DFT results

[DD-RSH-CAM] cubic yttrium sesquioxide (space group Ia-3, #206), Pt_{Y}, on the 24d site with 6 O neighbours at a mean 2.28 Å: distance from the Pt atom to its nearest neighbour, O (charge +3) = 1.91 Å, displacement of the Pt atom from the lattice site (charge +3) = 0.07 Å, distance from the Pt atom to its nearest neighbour, O (charge +2) = 1.97 Å, displacement of the Pt atom from the lattice site (charge +2) = 0.04 Å, distance from the Pt atom to its nearest neighbour, O (charge +1) = 2.06 Å, displacement of the Pt atom from the lattice site (charge +1) = 0.08 Å
[r²SCAN] B-ditantalum pentoxide (space group C2/c, #15), Pt_{Ta}: distance from the Pt atom to its nearest neighbour, O (charge +3) = 1.87 Å, displacement of the Pt atom from the lattice site (charge +3) = 0.18 Å, distance from the Pt atom to its nearest neighbour, O (charge +2) = 1.86 Å, displacement of the Pt atom from the lattice site (charge +2) = 0.16 Å, distance from the Pt atom to its nearest neighbour, O (charge +1) = 1.85 Å, displacement of the Pt atom from the lattice site (charge +1) = 0.15 Å